wurtzite AlN with O on 6.25% of the anion sites and compensating vacancies on 2.08% of the cation sites, (0001) film at +2% biaxial strain, Al47N45O3 cell
functional: r2SCAN+rVV10
Al effective coordination number: 4.0
average bond length of Al: 1.901 Å
N effective coordination number: 4.0
average bond length of N: 1.905 Å
O effective coordination number: 3.0
average bond length of O: 1.830 Å

aluminum-doped o-HfO2 (Pbcn), dopant content 6.25% of cation sites, compensating oxygen-vacancy content 1.56% of oxygen sites, epitaxially strained to the (001) plane of the polar phase at -1% biaxial strain, in its own lowest-energy orientation, single Hf30Al2O63 SQS
functional: r2SCAN+rVV10
Al effective coordination number: 5.4
average bond length of Al: 1.911 Å
Hf effective coordination number: 5.8
average bond length of Hf: 2.080 Å
O effective coordination number: 2.9
average bond length of O: 2.068 Å

(Ca, Zr) co-doped layered hexagonal AlN with 8.33% Ca and 8.33% Zr on the cation sites, layers held flat, zero stress, one Al40Ca4Zr4N48 special quasirandom structure (SQS)
functional: r2SCAN+rVV10
Al effective coordination number: 4.4
average bond length of Al: 1.959 Å
Ca effective coordination number: 4.9
average bond length of Ca: 2.224 Å
Zr effective coordination number: 4.8
average bond length of Zr: 2.101 Å

Pca2_1 ZrO2:(Al,Ga) with 3.12% Al and 3.12% Ga on the cation sublattice and 1.56% charge-compensating V_O on the O sublattice, zero stress, one Zr30AlGaO63 special quasirandom structure (SQS)
functional: r2SCAN+rVV10
Al effective coordination number: 4.1
average bond length of Al: 1.846 Å
Zr effective coordination number: 6.5
average bond length of Zr: 2.138 Å
Ga effective coordination number: 5.6
average bond length of Ga: 1.999 Å

Ga-doped zinc-blende AlN (16.7% of cations replaced), zero stress, one Al40Ga8N48 special quasirandom structure (SQS)
functional: r2SCAN+rVV10
Al effective coordination number: 4.0
average bond length of Al: 1.890 Å
Ga effective coordination number: 4.0
average bond length of Ga: 1.944 Å
N effective coordination number: 4.0
average bond length of N: 1.898 Å

wurtzite Al0.75Sc0.25N alloyed with Ga at 8.33% of the cation sites, film orientation (0001), 0% biaxial strain, Al32Sc12Ga4N48 simulation cell, one quasi-random structure
functional: r2SCAN+rVV10
Al effective coordination number: 4.0
average bond length of Al: 1.901 Å
Ga effective coordination number: 4.0
average bond length of Ga: 1.956 Å
Sc effective coordination number: 4.0
average bond length of Sc: 2.073 Å

aluminum-doped TiO2 anatase with interstitial hydrogen (1 Al in place of Ti and 1 H_int in 16 formula units), lowest-energy configuration found, zero stress, space group P1
functional: r2SCAN+rVV10
remark: not checked against measurements
effective coordination number (ECoN) of Al: 6
maximum displacement of aluminum atoms from their ideal sites: 0.04 Å
maximum displacement of oxygen atoms from their ideal sites: 0.31 Å
average H bond length: 0.976 Å
min. H bond length: 0.976 Å
effective coordination number (ECoN) of H: 1

wurtzite Al0.67Sc0.33N with C on 4.17% of the anion sites and O on 4.17% of the anion sites, stress-free, one quasi-random Al32Sc16C2N44O2 cell
functional: r2SCAN+rVV10
Al effective coordination number: 4.0
average bond length of Al: 1.909 Å
Sc effective coordination number: 4.1
average bond length of Sc: 2.084 Å
N effective coordination number: 3.8
average bond length of N: 1.946 Å

La-doped zinc-blende Al0.75Sc0.25N (2.08% of cations replaced), zero stress, one Al35Sc12LaN48 special quasirandom structure (SQS)
functional: r2SCAN+rVV10
Al effective coordination number: 4.0
average bond length of Al: 1.911 Å
Sc effective coordination number: 4.0
average bond length of Sc: 2.067 Å
La effective coordination number: 4.0
average bond length of La: 2.293 Å

Mg/O co-doped AlN (8.33% Mg on metal sites, 8.33% O on anion sites) constrained to the flat-layered hexagonal geometry, zero stress, one Al44Mg4N44O4 special quasirandom structure (SQS)
functional: r2SCAN+rVV10
Al effective coordination number: 4.7
average bond length of Al: 1.942 Å
Mg effective coordination number: 4.9
average bond length of Mg: 2.050 Å
N effective coordination number: 4.7
average bond length of N: 1.947 Å

tetragonal P42/nmc phase of ZrO2 with Al (6.25% of cation sites) and Ge (3.12% of cation sites), charge-balanced by vacancies on 1.56% of the O sublattice, zero stress, one Zr29Al2GeO63 special quasirandom structure (SQS)
functional: r2SCAN+rVV10
Al effective coordination number: 4.4
average bond length of Al: 1.829 Å
Zr effective coordination number: 6.5
average bond length of Zr: 2.143 Å
Ge effective coordination number: 4.0
average bond length of Ge: 1.780 Å

wurtzite AlN with Zn on 8.33% of the cation sites and Si on 8.33% of the cation sites, (0001) film at -2% biaxial strain, one quasi-random Al40Zn4Si4N48 cell
functional: r2SCAN+rVV10
Al effective coordination number: 3.9
average bond length of Al: 1.865 Å
Zn effective coordination number: 4.0
average bond length of Zn: 1.990 Å
Si effective coordination number: 4.0
average bond length of Si: 1.764 Å

wurtzite Al0.67Sc0.33N with Ti on 18.8% of the cation sites and compensating vacancies on 6.25% of the cation sites, stress-free, one quasi-random Al20Sc16Ti9N48 cell
functional: r2SCAN+rVV10
Al effective coordination number: 4.0
average bond length of Al: 1.926 Å
Sc effective coordination number: 4.6
average bond length of Sc: 2.118 Å
Ti effective coordination number: 4.4
average bond length of Ti: 1.969 Å

wurtzite Al0.75Sc0.25N alloyed with Ga at 16.7% of the cation sites, film orientation (0001), +3% biaxial strain, Al28Sc12Ga8N48 simulation cell, one quasi-random structure
functional: r2SCAN+rVV10
Al effective coordination number: 4.0
average bond length of Al: 1.924 Å
Ga effective coordination number: 4.0
average bond length of Ga: 1.978 Å
Sc effective coordination number: 4.1
average bond length of Sc: 2.108 Å

wurtzite Al0.83Sc0.17N with In on 2.08% of the cation sites, stress-free, one quasi-random Al39Sc8InN48 cell
functional: r2SCAN+rVV10
Al effective coordination number: 4.0
average bond length of Al: 1.900 Å
In effective coordination number: 4.0
average bond length of In: 2.100 Å
Sc effective coordination number: 4.0
average bond length of Sc: 2.063 Å

wurtzite AlN with La on 16.7% of the cation sites, (0001) film at 0% biaxial strain, one quasi-random Al40La8N48 cell
functional: r2SCAN+rVV10
Al effective coordination number: 3.9
average bond length of Al: 1.915 Å
La effective coordination number: 4.1
average bond length of La: 2.339 Å
N effective coordination number: 3.5
average bond length of N: 1.924 Å

layered hexagonal (held flat) Al0.75Sc0.25N with Zn on 8.33% of the cation sites and O on 8.33% of the anion sites, stress-free, one quasi-random Al32Sc12Zn4N44O4 cell
functional: r2SCAN+rVV10
Al effective coordination number: 4.5
average bond length of Al: 1.960 Å
Zn effective coordination number: 4.6
average bond length of Zn: 2.072 Å
Sc effective coordination number: 4.8
average bond length of Sc: 2.099 Å

wurtzite AlN with 12.5% Zn on the cation sublattice compensated by V_N on 4.17% of N sites, zero stress, one Al42Zn6N46 special quasirandom structure (SQS)
functional: r2SCAN+rVV10
Al effective coordination number: 3.9
average bond length of Al: 1.886 Å
Zn effective coordination number: 3.1
average bond length of Zn: 1.960 Å
N effective coordination number: 4.0
average bond length of N: 1.892 Å

planar-constrained hexagonal h-AlN with 50% of the cations replaced by Sc, film constrained in plane to the (0001) net of the wurtzite phase, equibiaxial strain +2%, alloy modeled by one Al24Sc24N48 SQS
functional: r2SCAN+rVV10
Al effective coordination number: 4.3
average bond length of Al: 1.963 Å
Sc effective coordination number: 4.8
average bond length of Sc: 2.111 Å
N effective coordination number: 4.4
average bond length of N: 2.029 Å

rock salt Al0.83Sc0.17N with compensating vacancies on 4.17% of the cation sites and compensating vacancies on 4.17% of the N sites, zero stress, one Al38Sc8N46 special quasirandom structure (SQS)
functional: r2SCAN+rVV10
Al effective coordination number: 5.6
average bond length of Al: 2.029 Å
Sc effective coordination number: 5.6
average bond length of Sc: 2.133 Å
N effective coordination number: 5.6
average bond length of N: 2.044 Å

wurtzite AlN with Li on 8.33% of the cation sites and Ta on 8.33% of the cation sites, stress-free, one quasi-random Al40Li4Ta4N48 cell
functional: r2SCAN+rVV10
Al effective coordination number: 3.8
average bond length of Al: 1.885 Å
Li effective coordination number: 3.8
average bond length of Li: 2.038 Å
Ta effective coordination number: 4.1
average bond length of Ta: 1.955 Å

Cr-doped zinc-blende AlN (33.3% of cations replaced), zero stress, one Al32Cr16N48 special quasirandom structure (SQS)
functional: r2SCAN+rVV10
remark: an electronic state is unsure
Al effective coordination number: 4.0
average bond length of Al: 1.888 Å
Cr effective coordination number: 4.0
average bond length of Cr: 1.946 Å
N effective coordination number: 4.0
average bond length of N: 1.905 Å

wurtzite AlN with 18.8% Mg on the cation sublattice compensated by V_N on 6.25% of N sites, zero stress, one Al39Mg9N45 special quasirandom structure (SQS)
functional: r2SCAN+rVV10
Al effective coordination number: 3.9
average bond length of Al: 1.886 Å
Mg effective coordination number: 3.2
average bond length of Mg: 2.011 Å
N effective coordination number: 3.9
average bond length of N: 1.901 Å

wurtzite AlN with Ca on 16.7% of the cation sites and Hf on 16.7% of the cation sites, (0001) film at +1% biaxial strain, one quasi-random Al32Ca8Hf8N48 cell
functional: r2SCAN+rVV10
Al effective coordination number: 3.9
average bond length of Al: 1.917 Å
Ca effective coordination number: 4.1
average bond length of Ca: 2.291 Å
Hf effective coordination number: 4.0
average bond length of Hf: 2.054 Å

Si-doped rocksalt Al0.67Sc0.33N with Si on 6.25% of cation sites and charge-compensating cation vacancies on 2.08%, zero stress, one Al28Sc16Si3N48 special quasirandom structure (SQS)
functional: r2SCAN+rVV10
Al effective coordination number: 5.8
average bond length of Al: 2.061 Å
Sc effective coordination number: 5.8
average bond length of Sc: 2.159 Å
Si effective coordination number: 5.5
average bond length of Si: 1.935 Å

tetragonal P42/nmc phase of ZrO2 with Al (12.5% of cation sites) and Si (6.25% of cation sites), charge-balanced by vacancies on 3.12% of the O sublattice, zero stress, one Zr26Al4Si2O62 special quasirandom structure (SQS)
functional: r2SCAN+rVV10
Al effective coordination number: 4.7
average bond length of Al: 1.871 Å
Zr effective coordination number: 6.4
average bond length of Zr: 2.135 Å
Si effective coordination number: 4.0
average bond length of Si: 1.656 Å

wurtzite AlN alloyed with B at 16.7% of the cation sites, film orientation (0001), 0% biaxial strain, Al40B8N48 simulation cell, one quasi-random structure
functional: r2SCAN+rVV10
Al effective coordination number: 4.0
average bond length of Al: 1.877 Å
B effective coordination number: 3.9
average bond length of B: 1.649 Å
N effective coordination number: 3.7
average bond length of N: 1.814 Å

Sc-doped zinc-blende AlN (37.5% of cations replaced), zero stress, one Al30Sc18N48 special quasirandom structure (SQS)
functional: r2SCAN+rVV10
Al effective coordination number: 4.0
average bond length of Al: 1.913 Å
Sc effective coordination number: 4.0
average bond length of Sc: 2.075 Å
N effective coordination number: 3.8
average bond length of N: 1.957 Å

perovskite LaAlO3, (001) film at +3% biaxial strain, space group Imma
functional: r2SCAN+rVV10
remark: not checked against measurements
effective coordination number (ECoN) of Al: 5.9
maximum displacement of aluminum atoms from their ideal sites: 0.00 Å
maximum displacement of oxygen atoms from their ideal sites: 0.25 Å

antipolar Pbca phase of ZrO2 with 6.25% of the cations replaced by Al, another 6.25% by Sc and 3.12% of the O atoms removed for charge compensation, zero stress, one Zr28Al2Sc2O62 special quasirandom structure (SQS)
functional: r2SCAN+rVV10
Al effective coordination number: 5.5
average bond length of Al: 1.934 Å
Zr effective coordination number: 6.6
average bond length of Zr: 2.138 Å
Sc effective coordination number: 6.0
average bond length of Sc: 2.142 Å

rock salt AlN with Ga on 50% of the cation sites, stress-free, one quasi-random Al24Ga24N48 cell
functional: r2SCAN+rVV10
Al effective coordination number: 6.0
average bond length of Al: 2.044 Å
Ga effective coordination number: 6.0
average bond length of Ga: 2.081 Å
N effective coordination number: 6.0
average bond length of N: 2.062 Å

Gd-doped rocksalt Al0.75Sc0.25N with 4.17% of the cation sites substituted, zero stress, one Al34Sc12Gd2N48 special quasirandom structure (SQS)
functional: r2SCAN+rVV10
Al effective coordination number: 5.8
average bond length of Al: 2.071 Å
Sc effective coordination number: 5.9
average bond length of Sc: 2.165 Å
Gd effective coordination number: 5.9
average bond length of Gd: 2.250 Å